Computed values

Crystal	Symmetry	Method	N(E) within ~0.2 eV of EF [states/eV per atom]
HfTa2Ge2Si4	C222	WC	0.211